DFT results

compound; space group; method; a-axis lattice constant [Å]; c lattice constant [Å]
BaAu3Si; I4mm; r2SCAN meta-GGA; 4.713; 10.19